| formula | space group | system | method | work function [eV] |
|---|---|---|---|---|
| Nb2OF5(112) surface | I4/mmm, no. 139 | - | r2SCAN meta-GGA | 4.82 |
| Pd5B | P21/c | (12-1) surface | r2SCAN meta-GGA | 4.61 |
| WSi | P213 | (201) surface | r2SCAN meta-GGA | 4.58 |
| Zr4ZnSi | P4/mcc | (101) surface | r2SCAN meta-GGA | 3.49 |